{"compound": "MgLa3Bi5", "space_group": "P63/mcm", "system": "Cd substituting for Mg, 1 in 4", "method": "r²SCAN", "N(E) within ~0.4 eV of E_F [states/eV per atom]": 0.577}
{"compound": "RuPtNi2Si8", "space_group": "P-1", "method": "BEEF-vdW", "N(E) within ~0.4 eV of E_F [states/eV per atom]": 0.259}